First-principles data

compound & symmetry & method & remark & energy relative to the I-4 structure [meV/atom] \\
\hline
tetragonal Li$_2$ZnSnS$_4$ & #121 & WC & doubtful: it includes the strain energy of another functional's geometry & 9.71 \\
defect stannite zinc indium selenide & - & MACE-MPA-0 (machine-learned potential) & - & -0.96 \\